Q: What does rev-vdW-DF2 give for AlBr2Cl adsorbed on Al-terminated D023-ZrAl3(110) (remark: this method missed its lab check)?
A: The adsorption energy (negative if bound) is -2.33 eV and the formation energy (against Al(s), HBr(g), HCl(g) and H2(g)) is -5.32 eV.

Task: estimate the r2SCAN result for RuSi (Pm-3m) (in shear on (112) along [-1-11], other stresses relaxed) (remark: past the first instability in r2SCAN).
Answer: stiffness of the softest long-wavelength acoustic wave (at 17.5% shear strain) 14.5 GPa

Task: estimate the r²SCAN with HSE06 band edges result for a Ni-on-Al substitution in AlInP2 (No. 115) (remark: less sure for a partly filled d or f shell; this method missed its lab check).
Answer: transition level above valence band (+1/0) 0.20 eV, transition level below conduction band (+1/0) 2.06 eV, transition level above valence band (0/-1) 0.70 eV, transition level below conduction band (0/-1) 1.56 eV, transition level above valence band (-1/-2) 1.75 eV and transition level below conduction band (-1/-2) 0.52 eV

Task: estimate the HSE06 result for a C vacancy near the Al2O3/4H-SiC(0001) interface (4.0 Å from the Al2O3/4H-SiC(0001) interface (Si face, interface 1), on the SiC side, site bonded to 4 Si) (remark: one site in one model).
Answer: net spin moment (charge state 0) 0.00 μB and shortest distance across the vacancy, Si-Si (charge state 0) 2.66 Å

Q: What does RPBE give for an In dangling bond with two P and one O back bonds near the interface between Al2O3 and In-terminated InP(001) (0.4 Å into the InP from interface 2, the lower cation-terminated (001) face of InP against Al2O3, total charge 0, reaction: In-H + H′2 → In-H′ + HH′) (remark: one path at one site in one model; not checked against measurements)?
A: The energy of the initial state relative to the neutral passivated site alone and H2 in the gas is 0.39 eV and the energy of the transition state relative to the neutral passivated site alone and H2 in the gas is 1.03 eV.

Task: estimate the r2SCAN result for a Zn atom (bonded to 4 O; 3.80 Å from the defect) at an O vacancy holding one H (charge -1; as H on metal; the missing O was bonded to 3 In; nearest metals In at 2.1 Å, In at 2.6 Å, In at 2.6 Å, Ga at 2.6 Å and Ga at 3.1 Å) in amorphous oxide with a metal composition of In:Ga:Zn = 2:1:3 (remark: such values missed their lab check; a learned potential made the glass; the structure isn't a minimum in HSE06; it may ionize in a larger cell; metals trap two of the electrons, and in HSE06 such forms are almost never as stable as charge +1).
Answer: quadrupole coupling C_Q of ⁶⁷Zn -17.8 MHz and field-gradient asymmetry η 0.68

Q: What does RPBE give for Al3Sc (No. 221) (L12 structure, tension along [111] at a constant pressure of 4 GPa, other stresses relaxed, stress and strain taken relative to the hydrostatic state) (remark: not checked against measurements; in r2SCAN an instability sets in before the peak)?
A: The ideal tensile strength (first peak of the true stress) is 18.0 GPa and the engineering tensile strain at the peak stress is 30 %.

Task: estimate the r2SCAN result for a Pt-on-C substitution in CW2 (No. 162) (energetically preferred site among the inequivalent ones) (remark: not checked against measurements).
Answer: solution energy (against bulk Pt and diamond) 4.63 eV